Crystal; Symmetry; Theory; Result
Cs2TiGe3O9; P6_3/m, no. 176; DFT-r2SCAN; "one-dimensional r.m.s. amplitude of vibration of cesium atoms at 298 K 0.116 Å; one-dimensional r.m.s. amplitude of vibration of titanium atoms at 298 K 0.072 Å; one-dimensional r.m.s. amplitude of vibration of germanium atoms at 298 K 0.072 Å; one-dimensional r.m.s. amplitude of vibration of oxygen atoms at 298 K 0.110 Å"
CH5ClNO3PZn; P2_1/c, no. 14; r2SCAN+rVV10; "one-dimensional r.m.s. amplitude of vibration of nitrogen atoms at 298 K 0.140 Å; one-dimensional r.m.s. amplitude of vibration of hydrogen atoms at 298 K 0.206 Å; one-dimensional r.m.s. amplitude of vibration of zinc atoms at 298 K 0.122 Å; one-dimensional r.m.s. amplitude of vibration of carbon atoms at 298 K 0.127 Å; one-dimensional r.m.s. amplitude of vibration of phosphorus atoms at 298 K 0.108 Å; one-dimensional r.m.s. amplitude of vibration of oxygen atoms at 298 K 0.140 Å"
Ti3TaC4; Pm-3m, no. 221; DFT-r2SCAN; "one-dimensional r.m.s. amplitude of vibration of titanium atoms at 298 K 0.052 Å; one-dimensional r.m.s. amplitude of vibration of tantalum atoms at 298 K 0.047 Å; one-dimensional r.m.s. amplitude of vibration of carbon atoms at 298 K 0.057 Å"
nickel thiocyanate; C2/m, no. 12; r2SCAN+rVV10; "one-dimensional r.m.s. amplitude of vibration of nickel atoms at 298 K 0.107 Å; one-dimensional r.m.s. amplitude of vibration of carbon atoms at 298 K 0.109 Å; one-dimensional r.m.s. amplitude of vibration of nitrogen atoms at 298 K 0.119 Å; one-dimensional r.m.s. amplitude of vibration of sulfur atoms at 298 K 0.110 Å"
CaRu2As2; I4/mmm; DFT-r2SCAN; "one-dimensional r.m.s. amplitude of vibration of calcium atoms at 298 K 0.100 Å; one-dimensional r.m.s. amplitude of vibration of ruthenium atoms at 298 K 0.072 Å; one-dimensional r.m.s. amplitude of vibration of arsenic atoms at 298 K 0.073 Å"
barium trisulfide; Aea2, no. 41; r2SCAN+rVV10; "one-dimensional r.m.s. amplitude of vibration of barium atoms at 298 K 0.147 Å; one-dimensional r.m.s. amplitude of vibration of sulfur atoms at 298 K 0.156 Å"
AgCuCdSiSe4; I-4; DFT-r2SCAN; "one-dimensional r.m.s. amplitude of vibration of silver atoms at 298 K 0.175 Å; one-dimensional r.m.s. amplitude of vibration of copper atoms at 298 K 0.150 Å; one-dimensional r.m.s. amplitude of vibration of cadmium atoms at 298 K 0.142 Å; one-dimensional r.m.s. amplitude of vibration of silicon atoms at 298 K 0.100 Å; one-dimensional r.m.s. amplitude of vibration of selenium atoms at 298 K 0.117 Å"
Rb3CoO2; Pnma, no. 62; DFT-r2SCAN; "one-dimensional r.m.s. amplitude of vibration of rubidium atoms at 298 K 0.177 Å; one-dimensional r.m.s. amplitude of vibration of cobalt atoms at 298 K 0.129 Å; one-dimensional r.m.s. amplitude of vibration of oxygen atoms at 298 K 0.164 Å"
changoite (Na2Zn(SO4)2·4H2O); -; DFT-r2SCAN; "one-dimensional r.m.s. amplitude of vibration of sodium atoms at 298 K 0.128 Å; one-dimensional r.m.s. amplitude of vibration of zinc atoms at 298 K 0.107 Å; one-dimensional r.m.s. amplitude of vibration of hydrogen atoms at 298 K 0.175 Å; one-dimensional r.m.s. amplitude of vibration of sulfur atoms at 298 K 0.097 Å; one-dimensional r.m.s. amplitude of vibration of oxygen atoms at 298 K 0.127 Å"
LiMnO2; Pmmn; r2SCAN+U; "one-dimensional r.m.s. amplitude of vibration of lithium atoms at 298 K 0.138 Å; one-dimensional r.m.s. amplitude of vibration of manganese atoms at 298 K 0.065 Å; one-dimensional r.m.s. amplitude of vibration of oxygen atoms at 298 K 0.081 Å"
KFeCl3; Pnma, no. 62; r2SCAN+U; "one-dimensional r.m.s. amplitude of vibration of potassium atoms at 298 K 0.152 Å; one-dimensional r.m.s. amplitude of vibration of iron atoms at 298 K 0.121 Å; one-dimensional r.m.s. amplitude of vibration of chlorine atoms at 298 K 0.128 Å"
half-Heusler yttrium platinum antimonide; -; DFT-r2SCAN; "one-dimensional r.m.s. amplitude of vibration of yttrium atoms at 298 K 0.072 Å; one-dimensional r.m.s. amplitude of vibration of platinum atoms at 298 K 0.082 Å; one-dimensional r.m.s. amplitude of vibration of antimony atoms at 298 K 0.072 Å"
MoZn7; Fm-3m; DFT-r2SCAN; "one-dimensional r.m.s. amplitude of vibration of molybdenum atoms at 298 K 0.066 Å; one-dimensional r.m.s. amplitude of vibration of zinc atoms at 298 K 0.103 Å"
TbWB4; Pbam, no. 55; DFT-r2SCAN; "one-dimensional r.m.s. amplitude of vibration of terbium atoms at 298 K 0.051 Å; one-dimensional r.m.s. amplitude of vibration of tungsten atoms at 298 K 0.041 Å; one-dimensional r.m.s. amplitude of vibration of boron atoms at 298 K 0.060 Å"
BaAl4; I4/mmm, no. 139; DFT-r2SCAN; "one-dimensional r.m.s. amplitude of vibration of barium atoms at 298 K 0.092 Å; one-dimensional r.m.s. amplitude of vibration of aluminum atoms at 298 K 0.102 Å"
hafnium tritelluride; P2_1/m, no. 11; r2SCAN+rVV10; "one-dimensional r.m.s. amplitude of vibration of hafnium atoms at 298 K 0.086 Å; one-dimensional r.m.s. amplitude of vibration of tellurium atoms at 298 K 0.097 Å"
potassium neodymium tungstate; C2/m, no. 12; DFT-r2SCAN; "one-dimensional r.m.s. amplitude of vibration of potassium atoms at 298 K 0.119 Å; one-dimensional r.m.s. amplitude of vibration of neodymium atoms at 298 K 0.071 Å; one-dimensional r.m.s. amplitude of vibration of tungsten atoms at 298 K 0.066 Å; one-dimensional r.m.s. amplitude of vibration of oxygen atoms at 298 K 0.091 Å"
antiperovskite Ce3AlC; -; DFT-r2SCAN; "one-dimensional r.m.s. amplitude of vibration of cerium atoms at 298 K 0.101 Å; one-dimensional r.m.s. amplitude of vibration of aluminum atoms at 298 K 0.108 Å; one-dimensional r.m.s. amplitude of vibration of carbon atoms at 298 K 0.100 Å"
B2 PrCd; -; DFT-r2SCAN; "one-dimensional r.m.s. amplitude of vibration of praseodymium atoms at 298 K 0.120 Å; one-dimensional r.m.s. amplitude of vibration of cadmium atoms at 298 K 0.143 Å"
molybdenum antimonide; Im-3m, no. 229; DFT-r2SCAN; "one-dimensional r.m.s. amplitude of vibration of molybdenum atoms at 298 K 0.065 Å; one-dimensional r.m.s. amplitude of vibration of antimony atoms at 298 K 0.082 Å"
CaCu2O4; Pmna, no. 53; DFT-r2SCAN; "one-dimensional r.m.s. amplitude of vibration of calcium atoms at 298 K 0.085 Å; one-dimensional r.m.s. amplitude of vibration of copper atoms at 298 K 0.077 Å; one-dimensional r.m.s. amplitude of vibration of oxygen atoms at 298 K 0.090 Å"
antifluorite Rb2Se; Fm-3m; r2SCAN+rVV10; "one-dimensional r.m.s. amplitude of vibration of rubidium atoms at 298 K 0.170 Å; one-dimensional r.m.s. amplitude of vibration of selenium atoms at 298 K 0.156 Å"
ordered Sr0.5Ca0.5O; I4_1/amd, no. 141; DFT-r2SCAN; "one-dimensional r.m.s. amplitude of vibration of strontium atoms at 298 K 0.072 Å; one-dimensional r.m.s. amplitude of vibration of calcium atoms at 298 K 0.079 Å; one-dimensional r.m.s. amplitude of vibration of oxygen atoms at 298 K 0.086 Å"
BiCuO3; P2_1/c, no. 14; DFT-r2SCAN; "one-dimensional r.m.s. amplitude of vibration of bismuth atoms at 298 K 0.091 Å; one-dimensional r.m.s. amplitude of vibration of copper atoms at 298 K 0.087 Å; one-dimensional r.m.s. amplitude of vibration of oxygen atoms at 298 K 0.101 Å"
AlCrV2O6; R3; r2SCAN+U; "one-dimensional r.m.s. amplitude of vibration of aluminum atoms at 298 K 0.060 Å; one-dimensional r.m.s. amplitude of vibration of chromium atoms at 298 K 0.055 Å; one-dimensional r.m.s. amplitude of vibration of vanadium atoms at 298 K 0.057 Å; one-dimensional r.m.s. amplitude of vibration of oxygen atoms at 298 K 0.066 Å"
2H-silver indium oxide; P6_3/mmc, no. 194; DFT-r2SCAN; "one-dimensional r.m.s. amplitude of vibration of silver atoms at 298 K 0.120 Å; one-dimensional r.m.s. amplitude of vibration of indium atoms at 298 K 0.075 Å; one-dimensional r.m.s. amplitude of vibration of oxygen atoms at 298 K 0.083 Å"
MoSi2-type Zr2Pd; I4/mmm; DFT-r2SCAN; "one-dimensional r.m.s. amplitude of vibration of zirconium atoms at 298 K 0.077 Å; one-dimensional r.m.s. amplitude of vibration of palladium atoms at 298 K 0.112 Å"
KLi6BiO6; R-3m, no. 166; DFT-r2SCAN; "one-dimensional r.m.s. amplitude of vibration of potassium atoms at 298 K 0.135 Å; one-dimensional r.m.s. amplitude of vibration of lithium atoms at 298 K 0.100 Å; one-dimensional r.m.s. amplitude of vibration of bismuth atoms at 298 K 0.063 Å; one-dimensional r.m.s. amplitude of vibration of oxygen atoms at 298 K 0.085 Å"
lithium cobalt phosphate; C2/c, no. 15; r2SCAN+U; "one-dimensional r.m.s. amplitude of vibration of lithium atoms at 298 K 0.124 Å; one-dimensional r.m.s. amplitude of vibration of cobalt atoms at 298 K 0.073 Å; one-dimensional r.m.s. amplitude of vibration of phosphorus atoms at 298 K 0.063 Å; one-dimensional r.m.s. amplitude of vibration of oxygen atoms at 298 K 0.081 Å"
magnesium bromide; P-3m1, no. 164; r2SCAN+rVV10; "one-dimensional r.m.s. amplitude of vibration of magnesium atoms at 298 K 0.130 Å; one-dimensional r.m.s. amplitude of vibration of bromine atoms at 298 K 0.123 Å"
Sr2TbCu2GaO7; Ima2; DFT-r2SCAN; "one-dimensional r.m.s. amplitude of vibration of strontium atoms at 298 K 0.087 Å; one-dimensional r.m.s. amplitude of vibration of terbium atoms at 298 K 0.068 Å; one-dimensional r.m.s. amplitude of vibration of copper atoms at 298 K 0.072 Å; one-dimensional r.m.s. amplitude of vibration of gallium atoms at 298 K 0.074 Å; one-dimensional r.m.s. amplitude of vibration of oxygen atoms at 298 K 0.089 Å"
dicobalt carbide; Pnnm, no. 58; DFT-r2SCAN; "one-dimensional r.m.s. amplitude of vibration of cobalt atoms at 298 K 0.063 Å; one-dimensional r.m.s. amplitude of vibration of carbon atoms at 298 K 0.068 Å"